1. tetragonal Mo4NbTi3 (#123): mBEEF density of states within about 0.2 eV of the Fermi level 1.350 states/eV per atom
2. Mo4WAl (C2/m), +1% biaxial strain in the (001) plane: DFT-PBEsol density of states within about 0.2 eV of the Fermi level 0.582 states/eV per atom, energy relative to the unstrained cell 4.185 meV/atom, mean in-plane stress, positive in tension 4.275 GPa